Computed values

Al<sub>8</sub>C<sub>3</sub>N<sub>4</sub> (space group R-3m), iron incorporated on the aluminum sublattice (FeAl) (next to 1 C and 3 N), sublattice concentration 1/24; r2SCAN meta-GGA; DOS near E<sub>F</sub> (about ±0.4 eV) 0.080 states/eV per atom; electron spin polarization in an energy window around E<sub>F</sub> 13.56 %; total spin magnetic moment of the cell 4.878 Bohr magnetons; maximum local spin moment 3.635 Bohr magnetons
1T-SiTe<sub>2</sub>, bismuth incorporated on the tellurium sublattice (BiTe), sublattice concentration 1/36; HISS (remark: doubtful); DOS near E<sub>F</sub> (about ±0.4 eV) 0.266 states/eV per atom